C2H3N3 binding to [Mn(H2O)6]²⁺ in water (giving [Mn(C2H3N3)(H2O)5]²⁺ + H2O), ligand, in any protonation state: 1,2,4-triazole
functional: PBE0-D3(BJ)/SMD//B3LYP-D4 with 12 explicit outer waters
remark: the same calculation in ωB97M-V/SMD missed its lab check; the method's mean absolute error on like measurements is 2.2 log units
binding constant expressed as log10 K at 25 °C: 2.7

the aqueous equilibrium [Ce(HO2)2(H2O)5]²⁺ + HO2⁻ ⇌ [Ce(HO2)3(H2O)4]⁺ + H2O, ligand, in any protonation state: peroxide
functional: ωB97M-V/SMD//B3LYP-D4 with no outer waters
remark: this method missed its lab check; the method's mean absolute error on like measurements is 8.1 log units
binding constant expressed as log10 K at 25 °C: 19.8
standard molar Gibbs energy of reaction at 25 °C: -113.2 kJ mol⁻¹

aqueous equilibrium [GeCl4] + Cl⁻ + H2O ⇌ [GeCl5(H2O)]⁻
functional: ωB97M-V/C-PCM//B3LYP-D4 with no outer waters
remark: the same calculation in ωB97M-V/SMD missed its lab check
binding constant expressed as log10 K at 25 °C: -1.0

equilibrium [FeF3(H2O)3](aq) + F⁻(aq) ⇌ [FeF4(H2O)2]⁻(aq) + H2O
functional: PBE0-D3(BJ)/SMD//B3LYP-D4 with 12 explicit outer waters
remark: the same calculation in ωB97M-V/SMD missed its lab check; the method's mean absolute error on like measurements is 2.2 log units
binding constant expressed as log10 K at 25 °C: 1.5